Crystal & Symmetry & Theory & ΔH$_{f}$ [eV/atom] \\
\hline
Y$_{2}$RuCu & No. 123 & r²SCAN & -0.32 \\
K2CaMgBi2 & P-4m2 & r2SCAN+rVV10 & -0.74 \\